[r2SCAN+rVV10] orthorhombic CsKSe₃ (Cmc2₁): modulus of elasticity in shear = 10 GPa, modulus of elasticity in tension = 25 GPa